DFT results

Compound	Space group	Case	Method	Remark	Result
Hf3ZrO8	Pm	neutral Zr-on-Hf antisite (site 3 of 3), 48-atom cell, from the pure elements	r2SCAN+D3(BJ)	doubtful: it includes the strain energy of another functional's geometry	formation energy E_f 0.07 eV
La6NO5	C2/m	neutral vacant O site (Va(O)) (site 1 of 3), 36-atom supercell, elemental reference states	SevenNet-l3i5 (machine-learned potential)	-	formation energy E_f 5.85 eV
GeSbTa(100) surface	P4/nmm	film 7.4 angstroms in thickness	hybrid DFT (HSE06)	-	workfunction 4.45 eV
Br2ISc	C2/m	Zr dopant on a Sc site (Zr(Sc)), 1 of 8 replaced	DFT (r2SCAN)	doubtful: it includes the strain energy of another functional's geometry	substitutional energy 1.73 eV